{"compound": "tetragonal Cr2Mn3Al", "space_group": "P4/mmm, no. 123", "system": "(101) facet, 10.6 Å slab", "method": "DFT-PBEsol", "remark": "doubtful", "WF [eV]": 4.2}
{"compound": "tetragonal CaMg4La5", "space_group": "P4/mmm, no. 123", "system": "(110) facet, 8.3 Å slab", "method": "DFT (r2SCAN)", "remark": "doubtful", "N(E) within ~0.2 eV of E_F [states/eV per atom]": 1.136}